SOGGA run on tetragonal AgNiZn2 (space group P4/mmm) finished: volume = 13.2 Å³ per atom
rev-vdW-DF2 run on Sn2S3Te (space group P-3m1) finished: volume = 26.0 Å³ per atom